Computed values

r2SCAN+rVV10 run on BiF6H (P21) finished: calculated smallest valence-to-conduction band separation at the same k-point = 2.59 eV